CdZnS2 (P-4m2), under 1 GPa; rVV10+U; volume per atom 22.5 Å^3/atom
MgHg2Zn2Se5 (I-4m2); vdW-DF3-opt2; volume per atom 26.2 Å^3/atom
NaAgGa2Te4 (I-4), (001) plane strained biaxially by -2.25%, remaining dimensions unchanged; r2SCAN; strain energy 8.630 meV per atom; avg. in-plane stress (+ = tension) -2.005 GPa
YRu2P2 (I4/mmm); SG4; volume per atom 15.2 Å^3/atom
Pb2SeS3 (Pm); SG4; effective mass of electrons 0.51 m₀
CaZnO2 (P-4m2); LDA; reciprocal of the direction-averaged inverse hole effective mass 3.285 m₀
Al5P4As (R3m), with the lattice vectors of Ga5P4As; LAK; calculated band gap Eg 2.03 eV
cesium chloride (P6_3/mmc); PBEsol; static dielectric constant ε0 6.1 [observed: CsCl (phase not stated): static permittivity = 7.2 (single crystal, low frequency)]